Calculated properties

The band of the antisymmetric C-H stretch of CH3 bonded to N (6 modes per cell) at the reacting site after the step Si-H* + Hf(NEtMe)4 → Si-Hf(NEtMe)3* + HNEtMe on hydrogen-terminated silicon (111) with one hydrogen atom on every surface atom (cell area 1.2 nm²) was studied in r2SCAN+rVV10 (remark: the product may have lower forms), where its intensity-weighted centroid of the harmonic frequencies equals 3013 cm⁻¹, its Morse-corrected vibrational frequency equals 2878 cm⁻¹ and its harmonic frequency ω of the deuterated analog (D for H) equals 2230 cm⁻¹. Within DFT (PBEsol), the band of the C-H stretch of CH bonded to two C and Hf (5 modes per cell) at the reacting site after the step O-H* + O-Hf(C5H5)(NMe2)2* → (O)2Hf(C5H5)(NMe2)* + HNMe2 (earlier: HfCp(NMe2)3 binds at O-H and loses NMe2 as HNMe2) on amorphous SiO2 with 4.1 OH/nm² (cell area 1.5 nm²) (remark: such values missed their lab check in r2SCAN+rVV10; one small patch, and a learned potential made the glass; the product may have lower forms) is found to have an intensity-weighted centroid of the harmonic frequencies of 3140 cm⁻¹. Within rev-vdW-DF2, the band of the bend of NH bonded to Hf and Si (mixed with the symmetric N-C stretch of CH3 bonded to N; one mode per cell) at the reacting site after the step N-H* + Hf(NMe2)4 → N-Hf(NMe2)3* + HNMe2 on (0001) face of beta-Si3N4 carrying 6.0 NH2 sites and 6.0 NH sites per nm² (cell area 1.5 nm²) (remark: such values missed their lab check in r2SCAN+rVV10; the product may have lower forms) is found to have a band position (harmonic approximation) of 952 cm⁻¹.